tetragonal intermetallic BaMg in P4/mmm, #123 by DFT-r2SCAN -> lattice parameter along the a axis 4.389 Å, lattice constant c 4.353 Å, mass density 3.200 g/cc, mean nearest-neighbor separation 3.791 Å
tetragonal intermetallic Mo2AlRh in P4/mmm, #123 by PET-MAD-S 1.6 (machine-learned potential) -> lowest zone-centre optic mode frequency (negative when imaginary) 121.9 cm-1
InVO4 in Cmcm, +2.25% shear strain between [010] and [001] by PET-OMat-S (machine-learned potential) -> strain energy 1.010 meV per atom, τ 0.983 GPa
tetragonal Ca1 Cu2 Se4 Si1 in I-42m, #121 by DFT (LDA) (remark: without LO-TO splitting) -> highest optical phonon frequency at Γ 415 cm-1